Simulation summary

We ran optB88-vdW//rev-vdW-DF2 on the reaction CHCCHCCHO* + O* → CHCCHCCO* + OH* on Rh(100) (remark: not checked against measurements) and found that its surface reaction energy ΔE, each adsorbate in its own cell is -0.05 eV.
We ran RPBE//r²SCAN+rVV10 on the etch step (*N)2(*NH)SiBr + HCl(g) → (*N)2(*NH)SiCl + HBr(g) (HCl replacing Br) on β-Si$_{3}$N$_{4}$(0001) (NH$_{2}$: 6.0 nm⁻², NH: 6.0 nm⁻²) (1.50 nm² cell) (remark: not checked against measurements) and found that its E(separated products) − E(separated reactants) is -0.07 eV.